* an isolated pair of neutral Mg and Hf atoms, lowest electronic state found, spin-unrestricted: scalar-relativistic Hartree-Fock (remark: unlike r2SCAN's) net number of unpaired spins at a separation of 0.9 Å 4, net number of unpaired spins at a separation of 1.5 Å 4, net number of unpaired spins at a separation of 1.6 Å 2, net number of unpaired spins at a separation of 1.8 Å 2, net number of unpaired spins at a separation of 2 Å 2, net number of unpaired spins at a separation of 2.2 Å 2